Calculated properties

compound & symmetry & system & method & remark & result \\
\hline
Hf$_{2}$N$_{2}$S & P-3m1, #164 & carbon replacing nitrogen (C$_{\mathrm{N}}$), under the most favorable growth conditions for the defect & r2SCAN with HSE06 band edges & further charges may be stable & ΔH$_{f}$ (E$_{F}$ = E$_{VBM}$ + E$_{g}$/2) 1.64 eV \\
Sr$_{3}$SbBO$_{3}$ & P6$_{3}$/mmc, #194 & silicon replacing boron (Si$_{\mathrm{B}}$) & DFT-HSE06 & - & transition level ε(+1/0) measured from the VBM 1.07 eV; transition level ε(+1/0) measured down from the CBM 1.86 eV; transition level ε(0/-1) measured from the VBM 1.68 eV; transition level ε(0/-1) measured down from the CBM 1.25 eV \\
IrPTe & Pbca & Te vacancy & DFT-HSE06 & - & transition level ε(-1/-2) measured from the VBM 1.45 eV; transition level ε(-1/-2) measured down from the CBM 0.08 eV \\
hexagonal MoTe$_{2}$ & - & vacant molybdenum site (Va$_{\mathrm{Mo}}$) & r2SCAN+rVV10 with HSE06 band edges & - & no. of unpaired e⁻ (charge +1) 1; no. of unpaired e⁻ (charge 0) 4; no. of unpaired e⁻ (charge -1) 3; no. of unpaired e⁻ (charge -2) 2 \\